Crystal, Space group, System, Functional, Remark, Result
ZnIn2SnO6, R3, -, DD-r2SCANH, -, "calculated direct gap E_g,dir 3.759 eV; median optical transition energy 10.99 eV"
Ti5NbIr6, Immm, -, r2SCAN+SOC, -, V/N 15.0 Å3/atom
BaAg2Pd, Cmcm, -1.6% biaxial strain in the (100) plane, SG4, -, density of states within about 0.2 eV of the Fermi energy 0.382 states/eV per atom; energy relative to the unstrained structure 2.186 meV/atom; average in-plane stress (tensile positive) -0.757 GPa
Al2TiO5, Pnnm, +2% biaxial strain in the (010) plane, rigid-ion Morse (force field), -, energy relative to the unstrained structure 6.386 meV/atom; average in-plane stress (tensile positive) 4.310 GPa
Zr6CuSn, Pm-3, -, PBEsol, -, density of states within about 0.2 eV of the Fermi energy 0.686 states/eV per atom; isotropic shear modulus μ (Hill approximation) 57.71 GPa; E_VRH 147.6 GPa; C11 218.0 GPa; C12 57.77 GPa; C44 46.23 GPa
PSF3, Pmn21, at 8 GPa, r2SCAN+D3(BJ), -, V/N 13.3 Å3/atom
CsCrTeO6, P312, at 5 GPa, PBEsol0, -, calculated VBM–CBM gap 3.32 eV
Sr4SbPBr2, P21/m, -, AM05, -, hole effective mass m_h* harmonically averaged over directions 0.558 m_0
Zr2VCo2Cu, P21/m, -, HSE06, doubtful: it includes the strain energy of another functional's geometry, E_form 0.03 eV per atom
Co3Ni5B8, Cm, -, PBEsol, -, V/N 7.7 Å3/atom
WPt3, P63/mmc, -, PET-OMat-S (machine-learned potential), -, V/N 15.6 Å3/atom
Zn2GeTe4, I-42m, -, r2SCAN, -, unit-cell edge length a 6.120 Å; lattice parameter c 11.59 Å; crystallographic density D_x 5.459 g/cm3; mean NN distance 2.624 Å
CrB2, R-3m, -, OFR2, -, density of states within about 0.2 eV of the Fermi energy 0.396 states/eV per atom
TaCrNb2C4, C2/m, -, MS1, -, calculated VBM–CBM gap 0.00 eV
Mn5Co3PtNi, P4mm, -, LDA, doubtful: it includes the strain energy of another functional's geometry, E_form 0.12 eV per atom
Mg6Te5Se, C2/m, -3.6% uniaxial strain along [010], SevenNet-l3i5 (machine-learned potential), -, "energy relative to the unstrained structure 7.394 meV/atom; σ (uniaxial, tension positive) -2.579 GPa"
ZrPtSe3Te, Cm, at 1.5 GPa, MGGAC, -, density of states within about 0.2 eV of the Fermi energy 0.129 states/eV per atom
Ba2SrSb2, P-3m1, -, r2SCAN, -, Debye temperature derived from elastic moduli 152.3 K
TiZrPtS6, P3m1, at 1 GPa, r2SCAN+D3(BJ), -, volumetric change -2.576 %
MnCo2InN, P4/mmm, -0.8% uniaxial strain along [001], PBEsol, -, V/N 11.1 Å3/atom
CoNiSi2, P21, +1.2% biaxial strain in the (010) plane, r2SCAN, -, unit-cell edge length a 4.464 Å; b-axis lattice constant 4.371 Å; lattice parameter c 4.473 Å; crystallographic density D_x 6.615 g/cm3; mean NN distance 2.317 Å; minimum distance from Ni to its nearest neighbors 2.336 Å
D019 Co3Mo, -, -, PBEsol, -, density of states within about 0.2 eV of the Fermi energy 0.830 states/eV per atom; spin polarization near the Fermi level -1.52 %; maximum spin magnetic moment on a single atom 0.309 μB
SrCaW2O8, I-4, -, HSE06, -, calculated VBM–CBM gap 5.89 eV
W3S5Se, P3m1, -, r2SCAN+D3(BJ), -, crystallographic density D_x 7.949 g/cm3; mean NN distance 2.420 Å; unit-cell edge length a 3.192 Å; lattice parameter c 18.73 Å; mean distance between the tungsten site and the 6 closest atoms 2.426 Å